Simulation summary

[RPBE on r2SCAN geometries] orthorhombic Ni2Si (Pnma), Os at the Si position (Os_Si), element-rich limits at μi = μi(pure element) or where a vacancy formation energy reaches zero, other compounds neglected (remark: not checked against measurements): solution energy (Ni-rich, Os from bulk Os) = 1.76 eV, solution energy (Si-rich, Os from bulk Os) = 3.31 eV
[r2SCAN on HSE06 geometries] monoclinic HfO2, W–Ca defect pair (W_Hf–Ca_Hf), charge -2, spin 1, about C1 symmetry, nucleus: Hf with 7 O at 1.97 to 2.30 Å, 3.39 Å from the atom with the most spin: net spin on the atom (in its Voronoi cell) = 0.018 electrons
[harmonic transition-state theory on rev-vdW-DF2] the reaction N2H4* → NH2NH* + H* on Mo(321) precovered with 10.8 F per nm², 1.11 nm² cell (remark: this method missed its lab check on clean surfaces' barriers; the layer rearranges into a higher form than its reference, and a lower one may exist): log10 of the forward rate constant in s⁻¹ (200 °C) = 5.2, log10 of the forward rate constant in s⁻¹ (300 °C) = 6.4, log10 of the forward rate constant in s⁻¹ (400 °C) = 7.3
[PBEsol ΔSCF on r2SCAN+rVV10 geometries] clean (110)-oriented GaAs surface, Zr atom (bonded to 3 N and 5 C, and to As of the surface) of intact adsorbed ZrCp(NMe2)3, adsorbed at a surface density of 0.74 × 10¹⁴ per cm² (remark: its lab check passed, but had no case like this; its calibration, in a metal, may not carry over; less sure for a transition metal in a compound): core-level Zr 3d5/2 binding energy (from the vacuum level of the adsorbate-free surface, calibrated to one measured line) = 185.57 eV